Calculated properties

formula	functional	result
cubic ZnSe(110)/tetragonal LaSF(001), lattice match 2	r²SCAN+rVV10	work of separation 0.233 J/m^2; shortest interatomic distance across the interface 2.52 Å; interface dipole potential step ΔV 0.349 eV
GaAsSb (Sb content 93.75%)/In0.125Al0.875As0.5Sb0.5 (substrate: InP(001))	HSE06 + spin-orbit coupling	Ec(In0.125Al0.875As0.5Sb0.5) - Ec(GaAs0.0625Sb0.9375) 0.0419 eV; Ev(GaAs0.0625Sb0.9375) - Ev(In0.125Al0.875As0.5Sb0.5) 0.781 eV; computed bandgap of GaAs0.0625Sb0.9375 0.688 eV; computed bandgap of In0.125Al0.875As0.5Sb0.5 1.51 eV